Computed values

Calculations on S substituting for Te (next to 1 Cd, 2 Hg and 1 Mg) in MgCd2HgTe4 (space group Pm) (1 in 16) with DFT-r2SCAN yield an a of 7.917 Å, a lattice constant b of 4.617 Å, a lattice constant c of 7.931 Å, an average bond length at the dopant site (4 nearest neighbors) of 2.597 Å and a volume change per atom of -2.007 %. Calculations on the Cu1 Mo2 Ru1(110) surface (space group P4mm, No. 99) (thickness t = 4.5 Å) with DFT (LDA) yield an E_vac − EF of 4.88 eV. Calculations on CsUCuS3 (space group Cmcm) with DFT-PBEsol yield an average DOS within approximately ±0.4 eV of the Fermi level of 0.960 states/eV per atom, a spin polarization around the Fermi energy of 96.86 % and a maximum atom-resolved spin moment of 1.763 Bohr magnetons. Calculations on a P-for-As substitution in As1 S2 Sc3 (space group P-3m1, No. 164) (site fraction 1/4) with r2SCAN+SOC yield a substitutional energy of -0.35 eV. Calculations on an Ag-for-Nb substitution in Nb3 Te4 (space group P63/m, No. 176) (site fraction 1/12) with DFT-PBEsol yield an average DOS within approximately ±0.4 eV of the Fermi level of 0.454 states/eV per atom. Calculations on the C1 Sb2 Ti6(101) surface (space group Fm-3m, No. 225) (thickness t = 9.6 Å) with DFT-r2SCAN yield an E_vac − EF of 4.02 eV. With DFT-PBEsol, we obtain for a Ba-for-Cs substitution in Cs2 F6 Mo1 (space group P-3m1, No. 164) (site fraction 1/6) (remark: doubtful: the cell's symmetry or starting geometry may have kept it from a lower structure) an average DOS within approximately ±0.4 eV of the Fermi level of 0.430 states/eV per atom, a spin polarization around the Fermi energy of 100 % and a maximum atom-resolved spin moment of 1.416 Bohr magnetons. With DFT-HSE06, we obtain for a Sn-for-Bi substitution in Al2 Bi2 O7 Sr1 (space group R32, No. 155) (site fraction 1/8) a calculated width of the largest electronic gap close to EF of 1.961 eV, a calculated ε(lowest unoccupied) − ε(highest occupied) of 1.912 eV, a net spin magnetisation per cell of 1 Bohr magnetons and a maximum atom-resolved spin moment of 0.111 Bohr magnetons. With rev-vdW-DF2, we obtain for a sheet of SbSe2 (space group P-3m1) (3 layers) an average DOS within approximately ±0.2 eV of the Fermi level of 0.608 states/eV per atom. Calculations on CaNbBi2O8 (space group Cmmm) with SevenNet-0 (machine-learned potential) yield an enthalpy of formation of -1.78 eV atom⁻¹. Calculations on Hf1 N2 Ti1 (space group R-3m, No. 166) with DFT-r2SCAN yield an a of 3.120 Å, a lattice constant c of 15.10 Å, a density ρ of 9.954 g/cc, an average nearest-neighbor distance of 2.186 Å and a closest atom–atom distance of 2.175 Å. Calculations on a Ni-for-Pd substitution (next to 3 Ag, 6 Pd and 5 Sc) in Ag1 Pd4 Sc3 (space group R-3m, No. 166) (site fraction 1/16) with r2SCAN+rVV10 yield a substitutional energy of 0.97 eV.